First-principles data

crystal	symmetry	theory	remark	bulk modulus divided by modulus of rigidity	longitudinal wave velocity [km/s]	vt [km/s]	mean sound speed [km/s]	T_Debye [K]	κ_min [W m⁻¹ K⁻¹]
Li8NbO6	P-1, No. 2	r2SCAN meta-GGA	-	1.57	7.88	4.63	5.13	744	2.3
Ti3Nb3Ge2Si	P-62m, No. 189	r2SCAN meta-GGA	metallic, and in good metals electrons carry most of the heat	1.92	6.57	3.64	4.06	477	1.2
ZrAu5	P-62m, No. 189	r2SCAN meta-GGA	metallic, and in good metals electrons carry most of the heat	4.36	3.46	1.45	1.64	186	0.51
MnFe2Rh3	P4/mmm, No. 123	r2SCAN meta-GGA	metallic, and in good metals electrons carry most of the heat	1.84	5.94	3.34	3.71	462	1.2